DFT results

| crystal | space group | system | theory | atomic volume [Å³/atom] |
|---|---|---|---|---|
| Cs2AgSbBr6 double perovskite | Fm-3m | -3% biaxial strain in the (001) plane | DFT (r2SCAN) | 34.2 |
| Cd2Ge2N3Br3 | R3, No. 146 | - | SevenNet-0 (machine-learned potential) | 19.0 |
| Cu7Zn | P2/m, No. 10 | biaxial ε∥ = +1.6%, (001) plane | SevenNet-0 (machine-learned potential) | 12.3 |
| Zr3C2 | P63/mmc, No. 194 | - | MACE-MPA-0 (machine-learned potential) | 15.9 |
| LaCuGa2 | Cmmm, No. 65 | pressurized to 9 GPa | DFT (PBEsol) | 18.1 |
| GeSi5N8 | I-4 | - | DFT (PBEsol) | 9.9 |
| GeSi7 | Amm2, No. 38 | under uniaxial strain of -0.5% in the [001] direction | GFN1-xTB (tight binding) | 22.2 |
| Li4SnSiAs4 | Amm2, No. 38 | - | DFT (PBEsol) | 20.6 |